Simulation summary

Compound; System; Functional; Remark; H binding energy (positive if bound) relative to interstitial H 6.9 Å into amorphous HfO2, Fermi level at mid-gap of Si [eV]; Energy gained by binding H, relative to interstitial H 6.9 Å into a-HfO2, for E_F at the Si conduction-band edge [eV]
O vacancy with added H near the HfO2/Si(001) interface; 2.7 Å into the amorphous HfO2 from interface 1, the upper (001) face of Si against HfO2; DFT (r2SCAN); "one site in one model; a nearby site is lower; a lower state of another sort isn't counted; a lower structure may be missing; not checked against measurements"; 0.37; 1.13